Relaxed structures from a DFT study of SiH2(NHtBu)2 adsorbed on hydroxylated β-Ga2O3(010), with 5.8 terminal OH and 5.8 bridging OH per nm²

They can include metastable forms and reference structures, such as a clean host or a free molecule. Learned potentials proposed many of the starting structures, and made any amorphous part.

A slab (C8Ga72H70N2O132Si), relaxed in r2SCAN+rVV10 with the first 96 atoms held:
285
Lattice="14.7104 0 0 -4.4115 14.0154 0 0 0 36" pbc="T T F"
H 5.008 3.412 5
H 8.441 8.084 5
H -2.836 12.756 5
H 7.893 0.431 5.139
H 9.498 3.09 5.079
H 11.326 5.103 5.139
H -1.779 7.761 5.079
H 0.048 9.774 5.139
H 1.654 12.433 5.079
H 12.635 1.206 5.336
H 1.358 5.877 5.336
H 4.791 10.549 5.336
O 10.323 3.502 5.364
O -0.954 8.173 5.364
O 2.478 12.845 5.364
O 8.291 1.228 5.535
O 11.724 5.899 5.535
O 0.447 10.571 5.535
O 13.489 1.048 5.75
O 2.212 5.719 5.75
O 5.645 10.391 5.75
O 5.102 3.71 5.909
O 8.535 8.382 5.909
O -2.743 13.053 5.909
H 9.914 0.889 6.333
H -1.364 5.561 6.333
H 2.069 10.233 6.333
H 1.033 0.65 6.401
H 2.525 4.18 6.381
H 4.466 5.321 6.401
H 5.958 8.852 6.381
H 7.899 9.993 6.401
H 9.391 13.524 6.381
H 6.854 3.917 6.567
H 10.287 8.589 6.567
H -0.99 13.261 6.567
Ga 7.335 1.66 7.008
Ga 10.814 2.934 6.998
Ga 10.768 6.331 7.008
Ga -0.463 7.606 6.998
Ga -0.509 11.003 7.008
Ga 2.97 12.278 6.998
O 10.57 1.066 7.053
O 0.916 1.293 7.136
O 2.615 3.455 7.065
O -0.707 5.738 7.053
O 4.349 5.965 7.136
O 6.048 8.127 7.065
O 2.726 10.41 7.053
O 7.782 10.637 7.136
O 9.481 12.798 7.065
O 5.57 1.182 7.155
Ga 13.85 2.091 7.242
O 7.525 3.516 7.152
O 12.559 3.455 7.205
O 9.003 5.854 7.155
Ga 2.572 6.763 7.242
O 1.282 8.126 7.205
O 10.958 8.188 7.152
O -2.274 10.526 7.155
Ga 6.005 11.435 7.242
O 4.715 12.798 7.205
O -0.319 12.86 7.152
Ga 4.351 2.613 7.259
Ga 7.784 7.285 7.259
Ga -3.493 11.957 7.259
Ga 8.394 4.597 8.533
Ga -2.884 9.269 8.533
Ga 0.549 13.941 8.533
Ga 9.758 0.061 8.556
Ga 1.77 0.637 8.643
O 8.154 1.129 8.585
O 3.483 1.302 8.596
O -0.02 3.383 8.602
O 9.978 3.512 8.553
Ga 1.696 4.046 8.585
Ga 13.19 4.732 8.556
Ga 5.202 5.309 8.643
O 11.587 5.801 8.585
O 6.916 5.973 8.596
O 3.413 8.055 8.602
O -1.3 8.184 8.553
Ga 5.129 8.718 8.585
Ga 1.913 9.404 8.556
Ga 8.636 9.98 8.643
O 0.309 10.472 8.585
O 10.349 10.645 8.596
O 6.846 12.727 8.602
O 2.133 12.855 8.553
Ga 8.562 13.39 8.585
O 13.198 1.173 8.746
O 1.921 5.845 8.746
O 5.354 10.517 8.746
O 4.974 3.508 8.767
O 8.407 8.18 8.767
O -2.871 12.852 8.767
O 10.551 1.046 10.039
O 7.613 3.645 10.046
O -0.729 5.718 10.041
O 11.047 8.316 10.044
O 2.705 10.39 10.04
O -0.231 12.988 10.047
O 5.62 1.151 10.132
Ga 7.352 1.837 10.066
Ga 10.794 2.862 10.071
O 12.536 3.528 10.137
O 9.054 5.822 10.132
Ga 10.786 6.508 10.068
Ga -0.483 7.534 10.072
O 1.26 8.199 10.137
O -2.223 10.494 10.131
Ga -0.491 11.179 10.068
Ga 2.948 12.206 10.072
O 4.691 12.87 10.138
O 0.939 1.199 10.187
Ga 14 2.18 10.209
Ga 4.151 2.495 10.219
O 2.504 3.478 10.156
O 4.373 5.87 10.188
Ga 2.724 6.85 10.212
Ga 7.584 7.165 10.221
O 5.939 8.15 10.157
O 7.804 10.541 10.186
Ga 6.155 11.52 10.212
Ga -3.694 11.837 10.217
O 9.37 12.822 10.155
Ga 9.809 0.143 11.562
O 8.162 1.136 11.565
O -0.002 3.468 11.648
O 9.999 3.543 11.589
Ga 8.355 4.546 11.561
Ga -1.471 4.818 11.566
O 11.59 5.808 11.57
O -1.272 8.215 11.592
Ga 11.792 9.217 11.558
Ga 1.965 9.487 11.565
O 0.318 10.482 11.568
O 6.863 12.809 11.648
O 2.158 12.89 11.592
Ga 0.511 13.889 11.561
Ga 1.711 0.535 11.732
O 3.447 1.216 11.658
O 13.271 1.28 11.742
O 4.878 3.394 11.742
Ga 1.744 4.134 11.712
Ga 5.146 5.206 11.734
O 1.993 5.95 11.745
O 6.881 5.889 11.66
O 3.433 8.138 11.65
O 8.313 8.065 11.745
Ga 5.179 8.802 11.715
Ga 8.581 9.876 11.727
O 5.425 10.619 11.747
O 10.313 10.562 11.651
O -2.965 12.739 11.739
Ga 8.607 13.479 11.708
O 10.596 1.159 13.02
O 7.55 3.512 12.996
O -0.689 5.835 13.028
O 10.985 8.186 12.986
O 2.748 10.509 13.022
O -0.291 12.854 13
Ga 7.325 1.708 13.082
Ga 10.814 2.963 13.131
Ga 10.758 6.384 13.089
Ga -0.461 7.637 13.139
Ga -0.519 11.05 13.087
Ga 2.968 12.312 13.137
O 5.612 1.034 13.167
Ga -0.673 2.291 13.225
O 12.525 3.642 13.159
O 9.045 5.709 13.172
Ga 2.758 6.956 13.234
O 1.254 8.31 13.161
O -2.23 10.377 13.165
O 7.792 10.563 13.244
Ga 6.188 11.628 13.232
Ga 10.99 11.757 13.249
O 4.687 12.975 13.165
O 0.929 1.215 13.255
Ga 4.122 2.413 13.258
O 2.533 3.498 13.264
O 4.366 5.89 13.254
Ga 7.563 7.084 13.267
O 5.975 8.17 13.267
O 9.4 12.848 13.261
Ga 9.931 0.262 14.53
Ga 8.176 4.385 14.517
Ga -1.354 4.934 14.537
Ga 11.61 9.062 14.512
Ga 2.088 9.608 14.532
Ga 0.338 13.736 14.514
O 3.527 1.148 14.633
O 8.164 1.054 14.601
O 5.002 3.485 14.638
O -0.062 3.568 14.585
O 11.587 5.737 14.617
O 6.958 5.814 14.639
O 3.376 8.243 14.589
O 0.318 10.404 14.611
O 10.384 10.497 14.607
O -2.836 12.831 14.635
O 6.809 12.909 14.594
O 13.198 1.297 14.73
O 9.911 3.543 14.666
O 1.928 5.954 14.738
O -1.358 8.222 14.674
O 8.427 8.16 14.671
O 2.074 12.898 14.677
Ga 1.764 0.67 14.82
Ga 1.684 4.085 14.807
Ga 5.191 5.34 14.823
Ga 5.126 8.743 14.813
Ga 8.624 10.017 14.801
O 5.382 10.612 14.752
Ga 8.553 13.443 14.797
H 5.673 3.075 15.217
H 9.183 7.779 15.173
H -2.188 12.411 15.229
H 8.029 1.716 15.322
H 11.465 6.399 15.341
H 0.192 11.059 15.338
H 10.007 2.818 15.352
H -1.282 7.511 15.368
H 2.166 12.168 15.359
H 13.844 1.485 15.451
H 2.581 6.13 15.459
H 6.011 10.812 15.481
O 7.415 3.264 15.843
O 10.879 7.97 15.841
O -0.401 12.644 15.869
O 10.286 1.307 16.027
O 2.444 10.654 16.024
O -1.018 5.944 16.057
O 0.797 1.092 16.288
O 4.213 5.752 16.284
O 7.759 10.489 16.318
H 11.151 1.164 16.423
O 2.174 3.508 16.438
O 5.595 8.14 16.44
H 3.298 10.499 16.438
O 9.07 12.925 16.444
H -0.168 5.777 16.476
H 8.11 11.349 16.62
H 1.186 1.893 16.685
H 2.993 3.93 16.727
H 4.601 6.556 16.676
H 6.494 8.376 16.698
H 10.699 8.443 16.695
H 9.857 13.414 16.726
H 7.629 3.49 16.752
H -0.221 12.888 16.78
H 10.253 4.713 16.949
H -3.543 11.36 16.909
H -2.231 10.174 17.127
C -2.861 10.913 17.636
H 8.693 5.079 17.71
H 9.361 9.8 17.699
C 9.658 4.58 17.856
H 9.499 3.507 17.998
H 11.231 6.771 18.025
H -2.205 11.695 18.025
N 10.101 9.292 18.184
H 8.149 7.661 18.265
H 12.362 4.691 18.352
N 10.603 6.638 18.81
C 11.067 10.255 18.775
H 9.614 11.861 18.889
Si 9.445 7.894 18.979
C 10.381 5.207 19.056
C 11.739 4.531 19.237
H -2.138 8.739 19.161
H 11.621 3.455 19.385
C 10.301 11.328 19.553
C -2.679 9.52 19.698
H -3.724 12.059 19.989
H 12.259 4.95 20.1
H -1.953 10.225 20.105
H 8.545 5.486 20.196
C 9.536 5.037 20.315
H 9.123 8.087 20.417
H 9.722 10.875 20.359
H 9.393 3.977 20.531
H 11.509 9.055 20.537
H 10.023 5.504 21.172

A slab (C8Ga72H70N2O132Si), relaxed in r2SCAN+rVV10 with the first 96 atoms held:
285
Lattice="14.7104 0 0 -4.4115 14.0154 0 0 0 36" pbc="T T F"
H 5.008 3.412 5
H 8.441 8.084 5
H -2.836 12.756 5
H 7.893 0.431 5.139
H 9.498 3.09 5.079
H 11.326 5.103 5.139
H -1.779 7.761 5.079
H 0.048 9.774 5.139
H 1.654 12.433 5.079
H 12.635 1.206 5.336
H 1.358 5.877 5.336
H 4.791 10.549 5.336
O 10.323 3.502 5.364
O -0.954 8.173 5.364
O 2.478 12.845 5.364
O 8.291 1.228 5.535
O 11.724 5.899 5.535
O 0.447 10.571 5.535
O 13.489 1.048 5.75
O 2.212 5.719 5.75
O 5.645 10.391 5.75
O 5.102 3.71 5.909
O 8.535 8.382 5.909
O -2.743 13.053 5.909
H 9.914 0.889 6.333
H -1.364 5.561 6.333
H 2.069 10.233 6.333
H 1.033 0.65 6.401
H 2.525 4.18 6.381
H 4.466 5.321 6.401
H 5.958 8.852 6.381
H 7.899 9.993 6.401
H 9.391 13.524 6.381
H 6.854 3.917 6.567
H 10.287 8.589 6.567
H -0.99 13.261 6.567
Ga 7.335 1.66 7.008
Ga 10.814 2.934 6.998
Ga 10.768 6.331 7.008
Ga -0.463 7.606 6.998
Ga -0.509 11.003 7.008
Ga 2.97 12.278 6.998
O 10.57 1.066 7.053
O 0.916 1.293 7.136
O 2.615 3.455 7.065
O -0.707 5.738 7.053
O 4.349 5.965 7.136
O 6.048 8.127 7.065
O 2.726 10.41 7.053
O 7.782 10.637 7.136
O 9.481 12.798 7.065
O 5.57 1.182 7.155
Ga 13.85 2.091 7.242
O 7.525 3.516 7.152
O 12.559 3.455 7.205
O 9.003 5.854 7.155
Ga 2.572 6.763 7.242
O 1.282 8.126 7.205
O 10.958 8.188 7.152
O -2.274 10.526 7.155
Ga 6.005 11.435 7.242
O 4.715 12.798 7.205
O -0.319 12.86 7.152
Ga 4.351 2.613 7.259
Ga 7.784 7.285 7.259
Ga -3.493 11.957 7.259
Ga 8.394 4.597 8.533
Ga -2.884 9.269 8.533
Ga 0.549 13.941 8.533
Ga 9.758 0.061 8.556
Ga 1.77 0.637 8.643
O 8.154 1.129 8.585
O 3.483 1.302 8.596
O -0.02 3.383 8.602
O 9.978 3.512 8.553
Ga 1.696 4.046 8.585
Ga 13.19 4.732 8.556
Ga 5.202 5.309 8.643
O 11.587 5.801 8.585
O 6.916 5.973 8.596
O 3.413 8.055 8.602
O -1.3 8.184 8.553
Ga 5.129 8.718 8.585
Ga 1.913 9.404 8.556
Ga 8.636 9.98 8.643
O 0.309 10.472 8.585
O 10.349 10.645 8.596
O 6.846 12.727 8.602
O 2.133 12.855 8.553
Ga 8.562 13.39 8.585
O 13.198 1.173 8.746
O 1.921 5.845 8.746
O 5.354 10.517 8.746
O 4.974 3.508 8.767
O 8.407 8.18 8.767
O -2.871 12.852 8.767
O -0.728 5.72 10.048
O 2.716 10.386 10.049
O 10.551 1.047 10.05
O 5.618 1.144 10.144
Ga 7.353 1.824 10.075
Ga 10.794 2.863 10.067
O 12.535 3.53 10.146
O 7.606 3.638 10.058
O 9.05 5.814 10.148
Ga 10.783 6.509 10.065
Ga -0.487 7.537 10.073
O 5.949 8.141 10.147
O 11.041 8.321 10.058
Ga -0.488 11.171 10.078
Ga 2.954 12.205 10.064
O -0.236 12.982 10.055
O 0.939 1.199 10.192
Ga 13.997 2.175 10.201
Ga 4.158 2.493 10.212
O 2.511 3.476 10.159
O 4.374 5.877 10.195
Ga 2.716 6.846 10.203
Ga 7.597 7.163 10.2
O 1.261 8.201 10.153
O -2.228 10.496 10.159
O 7.803 10.545 10.196
Ga 6.155 11.53 10.208
Ga -3.687 11.845 10.22
O 9.37 12.815 10.169
O 4.696 12.878 10.158
Ga 9.813 0.154 11.571
O 8.161 1.148 11.598
O 9.996 3.539 11.602
Ga 8.353 4.525 11.563
Ga -1.476 4.817 11.561
O 11.587 5.819 11.577
O -1.272 8.229 11.604
Ga 11.785 9.216 11.568
Ga 1.971 9.487 11.563
O 0.325 10.481 11.596
O 2.156 12.883 11.591
Ga 0.506 13.881 11.56
Ga 1.708 0.537 11.735
O 3.447 1.214 11.68
O 13.269 1.273 11.746
O -0.001 3.466 11.66
Ga 1.745 4.122 11.71
Ga 5.14 5.204 11.731
O 1.984 5.944 11.748
O 6.889 5.884 11.693
O 3.434 8.134 11.685
O 8.339 8.066 11.731
Ga 5.172 8.824 11.665
Ga 8.572 9.886 11.734
O 10.313 10.564 11.718
O 6.869 12.812 11.693
Ga 8.623 13.471 11.73
O 4.886 3.392 11.753
O 5.435 10.636 11.759
O -2.971 12.74 11.764
O -0.715 5.842 13.042
O 11.015 8.197 13.045
O -0.281 12.854 13.034
O 10.584 1.153 13.055
Ga 7.326 1.728 13.115
Ga 10.831 2.947 13.122
O 7.563 3.541 13.063
Ga 10.776 6.398 13.101
Ga -0.46 7.641 13.141
O 2.76 10.494 13.055
Ga -0.497 11.047 13.123
Ga 2.969 12.309 13.122
O 5.616 1.041 13.188
Ga -0.677 2.296 13.207
Ga 4.116 2.397 13.245
O 12.534 3.637 13.158
O 9.052 5.71 13.23
Ga 2.733 6.925 13.227
Ga 7.583 7.069 13.202
O 5.994 8.171 13.217
O 1.265 8.306 13.199
O -2.22 10.391 13.243
O 4.687 12.977 13.227
O 0.919 1.211 13.268
O 2.539 3.498 13.277
O 4.362 5.886 13.273
O 7.762 10.535 13.299
Ga 6.193 11.663 13.256
Ga 11.005 11.768 13.28
O 9.394 12.833 13.318
Ga -1.335 4.931 14.543
Ga 2.085 9.585 14.537
Ga 0.357 13.768 14.522
Ga 9.927 0.274 14.574
O -0.068 3.548 14.614
Ga 8.185 4.443 14.56
O 8.508 8.107 14.62
Ga 11.668 9.078 14.554
O 8.168 1.103 14.658
O 3.525 1.162 14.667
O 13.148 1.325 14.715
O 5.01 3.463 14.663
O 9.996 3.601 14.729
O 11.548 5.69 14.67
O 1.891 5.933 14.743
O 6.931 5.915 14.742
O -1.329 8.192 14.711
O 3.356 8.167 14.702
Ga 5.061 8.76 14.657
O 0.348 10.414 14.688
O 10.399 10.52 14.733
O 5.34 10.573 14.734
O -2.832 12.833 14.699
O 2.093 12.928 14.672
O 6.808 12.905 14.675
Ga 1.76 0.682 14.823
Ga 1.68 4.055 14.818
Ga 5.176 5.302 14.818
Ga 8.655 9.964 14.778
Ga 8.544 13.463 14.839
H 10.958 4.939 14.928
H 9.264 7.736 15.122
H -2.067 12.445 15.168
H 5.621 3.03 15.283
H 4.622 10.973 15.262
H 13.747 1.589 15.442
H 8.056 1.768 15.377
H 10.082 2.83 15.39
H -1.232 7.447 15.381
H 0.24 11.103 15.388
H 2.212 12.249 15.378
H 2.505 6.146 15.476
H 6.67 7.364 15.815
O 7.486 3.373 15.944
O 2.818 10.683 15.916
O -0.342 12.656 15.912
O 10.315 1.371 16.047
O 10.911 8.173 16.024
O -0.994 5.958 16.062
H 11.364 7.319 16.091
O 6.14 8.132 16.172
O 0.845 1.125 16.329
O 4.246 5.689 16.34
H 11.202 1.245 16.398
H -0.105 5.827 16.406
H 6.807 8.871 16.36
O 2.156 3.536 16.481
O 7.893 10.098 16.468
O 9.197 13.22 16.534
H 9.912 13.882 16.65
H 1.23 1.947 16.69
H 3.005 3.917 16.74
H 7.739 3.619 16.838
H 4.546 6.482 16.793
H 2.721 10.359 16.816
H 10.577 10.688 16.799
H -0.33 13.041 16.793
H 9.714 11.968 17.28
H -2.473 12.577 17.404
H 7.579 6.337 17.624
H 9.911 8.117 17.689
H -2.058 10.067 17.73
N 10.104 11.026 17.651
H 9.273 5.834 17.765
Si 8.635 9.968 17.906
C 8.383 6.128 18.332
N 9.187 8.436 18.338
C -2.873 12.581 18.418
H -3.555 13.428 18.5
C -2.563 10.115 18.698
C 11.144 11.261 18.734
H 11.662 9.156 18.879
H 8.082 5.281 18.955
H 7.81 10.588 18.953
H -2.049 12.736 19.117
C 8.686 7.357 19.198
H 6.636 8.069 19.207
H -1.806 10.274 19.468
H 10.687 6.692 19.709
C 7.42 7.802 19.92
C 10.453 11.345 20.089
H 9.687 12.123 20.093
C 9.77 6.996 20.219
H 9.994 10.394 20.364
H 7.044 6.992 20.546
H 7.614 8.664 20.562
H 10.001 7.858 20.849
H -3.517 11.595 20.85
H 9.448 6.173 20.861

The free adsorbate (C8H22N2Si), relaxed in r2SCAN+rVV10:
33
C8H22N2Si
Si 0.06 0.546 -1.275
H 0.11 0.632 -2.763
H 0.809 1.714 -0.73
C -3.653 0.075 0.306
C -2.342 0.862 0.281
C -1.49 0.475 1.486
C -2.642 2.365 0.329
N -1.624 0.53 -0.959
H -4.231 0.306 1.203
H -4.267 0.325 -0.563
H -3.452 -0.996 0.284
H -0.544 1.023 1.494
H -2.023 0.714 2.407
H -1.26 -0.59 1.475
H -3.191 2.632 1.235
H -3.246 2.662 -0.532
H -1.713 2.938 0.306
H -2.198 0.704 -1.773
C 3.15 -0.597 -1.36
C 2.22 -1.022 -0.218
C 2.529 -0.196 1.034
C 2.434 -2.501 0.089
N 0.807 -0.839 -0.593
H 2.937 -1.175 -2.26
H 3.013 0.461 -1.595
H 4.199 -0.746 -1.09
H 2.357 0.865 0.851
H 1.887 -0.509 1.859
H 3.571 -0.324 1.333
H 2.23 -3.112 -0.795
H 1.772 -2.824 0.895
H 3.464 -2.686 0.397
H 0.329 -1.713 -0.756
